Simulation summary

HSE06 gives Cu2HgGeTe2SSe (space group Cm) (-2.4% uniaxial strain along [001]) a strain energy Es of 3.110 meV/atom and a uniaxial stress (tension positive) of -1.595 GPa.
BEEF-vdW gives InGa2P2As (space group I-4m2) (+3.6% biaxial strain in the (001) plane) a strain energy Es of 17.95 meV/atom and a mean in-plane stress σ∥ (positive = tensile) of 3.255 GPa.
PBEsol predicts that Cd2Sc3InO8 (space group R-3m) (-1.2% biaxial strain in the (0001) plane) has a strain energy Es of 3.112 meV/atom and a mean in-plane stress σ∥ (positive = tensile) of -3.201 GPa.
r2SCAN gives BeMgGe2P4 (space group No. 82) (-1.2% equibiaxial strain in (001)) a strain energy Es of 2.294 meV/atom and a mean in-plane stress σ∥ (positive = tensile) of -1.580 GPa.